{"compound": "tetragonal Eu2Cu6P5", "space_group": "#139", "method": "DFT-r2SCAN", "bare conduction-electron plasma energy E_p [eV]": 2.84, "unscreened plasma energy (minimum over polarisation directions) [eV]": 2.19, "energy of the lowest plasmon mode [eV]": 16.99, "solar absorptance at zero transmittance [%]": 55, "VLT (10 nm film) [%]": 33, "width of the energy range where the principal components of Re ε differ in sign [eV]": 0.00}
{"compound": "orthorhombic NiTiTe2", "space_group": "#53", "method": "r2SCAN+rVV10", "bare conduction-electron plasma energy E_p [eV]": 1.82, "unscreened plasma energy (minimum over polarisation directions) [eV]": 0.96, "energy of the lowest plasmon mode [eV]": 17.83, "solar absorptance at zero transmittance [%]": 57, "VLT (10 nm film) [%]": 33, "width of the energy range where the principal components of Re ε differ in sign [eV]": 0.00}
{"compound": "cubic Pd2CuAl", "space_group": "#225", "method": "DFT-r2SCAN", "bare conduction-electron plasma energy E_p [eV]": 7.41, "energy of the lowest plasmon mode [eV]": 15.52, "negative of the ratio of the real to the imaginary part of the permittivity at 633 nm": 0.67, "solar absorptance at zero transmittance [%]": 30, "VLT (10 nm film) [%]": 39, "mean ε2 over 800–2500 nm (interband only, no Drude term)": 14}
{"compound": "hexagonal TbAgPb", "space_group": "#186", "method": "DFT-r2SCAN", "bare conduction-electron plasma energy E_p [eV]": 1.87, "unscreened plasma energy (minimum over polarisation directions) [eV]": 1.32, "energy of the lowest plasmon mode [eV]": 12.70, "solar absorptance at zero transmittance [%]": 48, "VLT (10 nm film) [%]": 18, "width of the energy range where the principal components of Re ε differ in sign [eV]": 0.00}
{"compound": "monoclinic Pd6SbAs2", "space_group": "#12", "method": "DFT-r2SCAN", "bare conduction-electron plasma energy E_p [eV]": 3.93, "unscreened plasma energy (minimum over polarisation directions) [eV]": 3.43, "energy of the lowest plasmon mode [eV]": 16.06, "negative of the ratio of the real to the imaginary part of the permittivity at 633 nm": 0.37, "solar absorptance at zero transmittance [%]": 36, "VLT (10 nm film) [%]": 24}
{"compound": "La6BiAs2Se3", "space_group": "C2/m", "method": "r2SCAN+rVV10", "bare conduction-electron plasma energy E_p [eV]": 3.36, "unscreened plasma energy (minimum over polarisation directions) [eV]": 2.95, "energy of the lowest plasmon mode [eV]": 1.36, "spectral width of the transmission window above the plasmon [eV]": 0.30, "solar absorptance at zero transmittance [%]": 61, "VLT (10 nm film) [%]": 57}
{"compound": "orthorhombic SrNi6Zn6", "space_group": "#71", "method": "DFT-r2SCAN", "bare conduction-electron plasma energy E_p [eV]": 3.74, "unscreened plasma energy (minimum over polarisation directions) [eV]": 2.79, "energy of the lowest plasmon mode [eV]": 12.60, "negative of the ratio of the real to the imaginary part of the permittivity at 633 nm": 0.53, "solar absorptance at zero transmittance [%]": 35, "VLT (10 nm film) [%]": 28}
{"compound": "C15 LuRh2", "method": "DFT-r2SCAN", "bare conduction-electron plasma energy E_p [eV]": 3.84, "energy of the lowest plasmon mode [eV]": 10.11, "negative of the ratio of the real to the imaginary part of the permittivity at 633 nm": 0.52, "solar absorptance at zero transmittance [%]": 33, "VLT (10 nm film) [%]": 19, "mean ε2 over 800–2500 nm (interband only, no Drude term)": 61}
{"compound": "cubic V6NiRu", "space_group": "#200", "method": "DFT-r2SCAN", "bare conduction-electron plasma energy E_p [eV]": 3.23, "energy of the lowest plasmon mode [eV]": 11.20, "negative of the ratio of the real to the imaginary part of the permittivity at 633 nm": 0.30, "solar absorptance at zero transmittance [%]": 32, "VLT (10 nm film) [%]": 13, "mean ε2 over 800–2500 nm (interband only, no Drude term)": 72}
{"compound": "tetragonal Y2Sc2Sn2N", "space_group": "#139", "method": "DFT-r2SCAN", "bare conduction-electron plasma energy E_p [eV]": 1.84, "unscreened plasma energy (minimum over polarisation directions) [eV]": 1.71, "energy of the lowest plasmon mode [eV]": 14.34, "solar absorptance at zero transmittance [%]": 55, "VLT (10 nm film) [%]": 30, "width of the energy range where the principal components of Re ε differ in sign [eV]": 0.00}
{"compound": "tetragonal LaCu9Si4", "space_group": "#140", "method": "DFT-r2SCAN", "bare conduction-electron plasma energy E_p [eV]": 2.97, "unscreened plasma energy (minimum over polarisation directions) [eV]": 2.69, "energy of the lowest plasmon mode [eV]": 15.99, "solar absorptance at zero transmittance [%]": 42, "VLT (10 nm film) [%]": 18, "width of the energy range where the principal components of Re ε differ in sign [eV]": 0.00}
{"compound": "orthorhombic LuNiGa", "space_group": "#62", "method": "DFT-r2SCAN", "bare conduction-electron plasma energy E_p [eV]": 3.86, "unscreened plasma energy (minimum over polarisation directions) [eV]": 3.00, "energy of the lowest plasmon mode [eV]": 14.60, "negative of the ratio of the real to the imaginary part of the permittivity at 633 nm": 0.21, "solar absorptance at zero transmittance [%]": 39, "VLT (10 nm film) [%]": 28}
{"compound": "trigonal Mg3Pd2Zn2Ga4", "space_group": "#164", "method": "DFT-r2SCAN", "bare conduction-electron plasma energy E_p [eV]": 6.55, "unscreened plasma energy (minimum over polarisation directions) [eV]": 6.30, "energy of the lowest plasmon mode [eV]": 13.51, "negative of the ratio of the real to the imaginary part of the permittivity at 633 nm": 0.77, "solar absorptance at zero transmittance [%]": 26, "VLT (10 nm film) [%]": 24}
{"compound": "TaW", "space_group": "C2/m", "method": "DFT-r2SCAN", "bare conduction-electron plasma energy E_p [eV]": 7.01, "unscreened plasma energy (minimum over polarisation directions) [eV]": 6.46, "negative of the ratio of the real to the imaginary part of the permittivity at 633 nm": 0.05, "solar absorptance at zero transmittance [%]": 36, "VLT (10 nm film) [%]": 22, "mean ε2 over 800–2500 nm (interband only, no Drude term)": 25}
{"compound": "CaAgAuZn2", "space_group": "Imm2", "method": "DFT-r2SCAN", "bare conduction-electron plasma energy E_p [eV]": 6.07, "energy of the lowest plasmon mode [eV]": 8.50, "negative of the ratio of the real to the imaginary part of the permittivity at 633 nm": 1.8, "solar absorptance at zero transmittance [%]": 22, "VLT (10 nm film) [%]": 36, "width of the energy range where the principal components of Re ε differ in sign [eV]": 0.00}
{"compound": "Tb3Cu4Si4", "space_group": "Immm", "method": "DFT-r2SCAN", "bare conduction-electron plasma energy E_p [eV]": 3.15, "unscreened plasma energy (minimum over polarisation directions) [eV]": 2.43, "energy of the lowest plasmon mode [eV]": 15.94, "solar absorptance at zero transmittance [%]": 51, "VLT (10 nm film) [%]": 26, "width of the energy range where the principal components of Re ε differ in sign [eV]": 0.00}